| compound | space group | system | method | result |
|---|---|---|---|---|
| La₈PdSn₂ | C2/m, No. 12 | (001) slab, 6.4 Å thick | HSE06 | density of states within about 0.2 eV of the Fermi level 0.849 states/eV per atom |
| Ti3Co2Au3 | P-62m | (10-10) surface, 11.8 Å film | vdW-DF3-opt2 | density of states within about 0.2 eV of the Fermi level 0.983 states/eV per atom |
| Mg₂Ni₃As | P6₃/mmc, No. 194 | (101̄0) slab, 8.6 Å thick | PBEsol | density of states within about 0.2 eV of the Fermi level 0.619 states/eV per atom |
| Sc3Ru2Ir | - | (10-10) film, about 8 Å thick ({211} on the underlying cubic axes), with Co for the outermost Ir | r2SCAN | density of states within about 0.2 eV of the Fermi level 0.527 states/eV per atom; spin polarisation near the Fermi level -5.72 %; largest spin moment on one atom 1.693 μB |